Crystal & Symmetry & Method & Result \\
\hline
Bi$_2$O$_3$ & Pbcn & DFT-r2SCAN & average QTAIM atomic volume of Bi 22.5 Å3; average QTAIM atomic volume of O 14.4 Å3 \\
(C$_4$H$_{10}$O$_2$N)Cl·H$_2$O & P1 & r²SCAN+rVV10 & average QTAIM atomic volume of C 7.7 Å3; average QTAIM atomic volume of H 4.6 Å3; average QTAIM atomic volume of O 16.6 Å3; average QTAIM atomic volume of N 12.2 Å3; average QTAIM atomic volume of Cl 33.1 Å3 \\
Pd$_2$Sn & Pnma & DFT-r2SCAN & average QTAIM atomic volume of Pd 17.2 Å3; average QTAIM atomic volume of Sn 16.1 Å3 \\
RhIrO$_4$ & I4$_1$md & DFT-r2SCAN & average QTAIM atomic volume of Rh 11.0 Å3; average QTAIM atomic volume of Ir 11.7 Å3; average QTAIM atomic volume of O 10.1 Å3 \\
Ac$_4$RhIr$_2$ & C2/m & DFT-r2SCAN & average QTAIM atomic volume of Ac 30.9 Å3; average QTAIM atomic volume of Rh 29.9 Å3; average QTAIM atomic volume of Ir 34.0 Å3 \\
Y$_3$InS & Pnma & r²SCAN+rVV10 & average QTAIM atomic volume of Y 19.9 Å3; average QTAIM atomic volume of In 43.5 Å3; average QTAIM atomic volume of S 26.6 Å3 \\
LaYZnAl & F-43m & DFT-r2SCAN & average QTAIM atomic volume of La 24.9 Å3; average QTAIM atomic volume of Y 18.6 Å3; average QTAIM atomic volume of Zn 26.0 Å3; average QTAIM atomic volume of Al 31.9 Å3 \\
Sc$_2$NiAl & P4/mmm & DFT-r2SCAN & average QTAIM atomic volume of Sc 11.6 Å3; average QTAIM atomic volume of Ni 21.6 Å3; average QTAIM atomic volume of Al 25.1 Å3 \\
Mg$_2$Ru$_3$Ga$_5$ & C2/c & DFT-r2SCAN & average QTAIM atomic volume of Mg 6.0 Å3; average QTAIM atomic volume of Ru 21.5 Å3; average QTAIM atomic volume of Ga 15.6 Å3 \\
BaAgAuZn2 & Imm2 & DFT-r2SCAN & average QTAIM atomic volume of Ba 26.3 Å3; average QTAIM atomic volume of Ag 22.8 Å3; average QTAIM atomic volume of Au 28.1 Å3; average QTAIM atomic volume of Zn 18.9 Å3 \\
Mn$_4$Co$_3$Pt & Pmmm & DFT-r2SCAN & average QTAIM atomic volume of Mn 10.5 Å3; average QTAIM atomic volume of Co 12.9 Å3; average QTAIM atomic volume of Pt 18.8 Å3 \\
Cu9Au2Ge & P4/mmm & DFT-r2SCAN & average QTAIM atomic volume of Cu 11.4 Å3; average QTAIM atomic volume of Au 18.1 Å3; average QTAIM atomic volume of Ge 14.8 Å3 \\